Simulation summary

Formula	Case	Functional	Remark	Result
clean rutile TiO2(110) surface	surface Ti atom (bonded to 5 O, and to N of the adsorbate; 0.9 Å below the adsorbate-free surface's top heavy atom) beside reacted Hf(NMe2)4 (split into C6H18HfN3 (on O and Ti) and C2H6N (on Ti)), coverage 0.87 × 10¹⁴ cm⁻²	HSE06 ΔSCF on r2SCAN+rVV10 geometries	its lab check passed, but had no case like this; other products may be lower; less sure, as electrons probably drifted into a level that the hole pulls down; less sure for a transition metal in a compound	Ti 2p3/2 BE shift from the substrate signal -0.50 eV
bare TiN (100) substrate	surface Ti atom (bonded to 5 N, and to Cl of the adsorbate; 0.1 Å below the adsorbate-free surface's top heavy atom; one of 3 alike) beside intact adsorbed SiMeCl3, coverage 0.86 × 10¹⁴ cm⁻²	r2SCAN ΔSCF on r2SCAN+rVV10 geometries	its lab check passed, but had no case like this; at best metastable, as a reacted form is lower	Ti 2p3/2 BE shift from the substrate signal 0.06 eV; ΔBE_initial(Ti 2p3/2) vs. substrate peak 0.15 eV; final-state relaxation term in BE(Ti 2p3/2) − BE(substrate Ti 2p3/2) -0.09 eV